Simulation summary

At the r2SCAN+U level, Rb3Y3PuO8 in R-3m shows an electrons per atom (filled shells, Rb 4p) of 5.9, a band centre from the valence band top (filled shells, Rb 4p) of -11.09 eV, an electrons per atom (filled shells, Y 4d) of 1.2, a band centre from the valence band top (filled shells, Y 4d) of -2.89 eV, an electrons per atom (filled shells, Pu 6d) of 1.5 and a band centre from the valence band top (filled shells, Pu 6d) of -3.34 eV. According to r2SCAN+U, Tl₄AgNp₃O₁₂ in Im3̄m has an electrons per atom (filled shells, Np 6d) of 1.7, a band centre from the Fermi level (filled shells, Np 6d) of -3.87 eV, an electrons per atom (filled shells, Np 5f) of 3.6, a band centre from the Fermi level (filled shells, Np 5f) of -1.74 eV, an electrons per atom (filled shells, O 2p) of 4.5 and a band centre from the Fermi level (filled shells, O 2p) of -2.42 eV.